Simulation summary

crystal, space group, system, functional, result
monoclinic Lu20Pa3HfZrAl15C32, No. 8, (001) slab, RPBE, E_ads(C) from RPBE 2.52 eV
hexagonal iron tin germanide Fe6SnGe, No. 187, (10-10) slab, RPBE, E_ads(C) from RPBE 1.76 eV; E_ads(O) from RPBE -0.09 eV; difference in energy of adsorption (C minus O) at the GGA-RPBE level 1.85 eV
LaNiSb2, P4/nmm, (101) surface, RPBE, E_ads(C) from RPBE 2.99 eV; E_ads(O) from RPBE -1.12 eV; difference in energy of adsorption (C minus O) at the GGA-RPBE level 4.11 eV
NiB, Cmcm, (111) surface, RPBE, E_ads(C) from RPBE 2.88 eV
CrP2, Cmc21, "(010) surface, slab: large", RPBE, E_ads(C) from RPBE 3.00 eV; E_ads(O) from RPBE 0.40 eV; difference in energy of adsorption (C minus O) at the GGA-RPBE level 2.60 eV
keithconnite (Pd20Te7), -, (01-12) slab, RPBE, E_ads(C) from RPBE 2.41 eV
B20 cobalt monosilicide, -, (100) slab, RPBE, E_ads(C) from RPBE 3.02 eV
cubic BaRuGa3 intermetallic, No. 221, "(100) slab, slab: large", RPBE, E_ads(C) from RPBE 2.79 eV; E_ads(O) from RPBE -0.99 eV; difference in energy of adsorption (C minus O) at the GGA-RPBE level 3.78 eV
tetragonal iridium zinc boride Ir2ZnB2, No. 139, (103) slab, RPBE, E_ads(C) from RPBE 3.23 eV
tetragonal NiPt2Sn6 intermetallic, No. 100, (112) slab, RPBE, E_ads(C) from RPBE 3.80 eV; E_ads of CH3 (RPBE) 0.78 eV; difference in adsorption energy (C minus CH3) calculated with the RPBE functional 3.02 eV
cubic praseodymium copper antimonide Pr3Cu3Sb4, No. 220, (110) slab, RPBE, E_ads(C) from RPBE 3.06 eV
orthorhombic LaPd2Pb intermetallic, No. 51, (001) slab, RPBE, E_ads(C) from RPBE 3.87 eV; E_ads of CH3 (RPBE) 1.12 eV; difference in adsorption energy (C minus CH3) calculated with the RPBE functional 2.76 eV
orthorhombic LaIrIn intermetallic, No. 62, (210) slab, RPBE, E_ads(C) from RPBE 2.84 eV
orthorhombic tungsten rhenium boride WReB4, No. 51, (001) slab, RPBE, E_ads(C) from RPBE 1.38 eV; E_ads(O) from RPBE -0.48 eV; difference in energy of adsorption (C minus O) at the GGA-RPBE level 1.86 eV
hexagonal rhenium triboride, No. 187, "(10-10) slab, slab: large", RPBE, E_ads(C) from RPBE 1.51 eV; E_ads(O) from RPBE -0.51 eV; difference in energy of adsorption (C minus O) at the GGA-RPBE level 2.01 eV
ZrVGe, P4/nmm, (001) surface, RPBE, E_ads(C) from RPBE 2.13 eV
orthorhombic MgB2C2, No. 60, (100) slab, RPBE, E_ads(C) from RPBE 3.69 eV
NiPd2Sn6, P-3m1, (0001) surface, RPBE, E_ads(C) from RPBE 4.49 eV; E_ads of CH3 (RPBE) 0.90 eV; difference in adsorption energy (C minus CH3) calculated with the RPBE functional 3.59 eV
cubic ThScCu4 intermetallic, No. 216, (311) slab, RPBE, E_ads(C) from RPBE 1.47 eV
tetragonal Mg2Pd2In intermetallic, No. 127, (201) slab, RPBE, E_ads(C) from RPBE 3.66 eV; E_ads of CH3 (RPBE) 1.00 eV; difference in adsorption energy (C minus CH3) calculated with the RPBE functional 2.66 eV
hexagonal Ba3La2Bi3 intermetallic, No. 193, (0001) slab, RPBE, E_ads(C) from RPBE 2.43 eV; E_ads of CH3 (RPBE) 0.09 eV; difference in adsorption energy (C minus CH3) calculated with the RPBE functional 2.34 eV
Pt2FeAl, I4/mmm, "(112) surface, slab: large", RPBE, E_ads(C) from RPBE 2.96 eV; E_ads(O) from RPBE -0.07 eV; difference in energy of adsorption (C minus O) at the GGA-RPBE level 3.04 eV
monoclinic Pt4AgAu intermetallic, No. 8, (001) slab, RPBE, E_ads(C) from RPBE 3.14 eV; E_ads of CH3 (RPBE) 0.97 eV; difference in adsorption energy (C minus CH3) calculated with the RPBE functional 2.17 eV
orthorhombic AcPd2Pb intermetallic, No. 51, (001) slab, RPBE, E_ads(C) from RPBE 4.08 eV; E_ads of CH3 (RPBE) 1.19 eV; difference in adsorption energy (C minus CH3) calculated with the RPBE functional 2.89 eV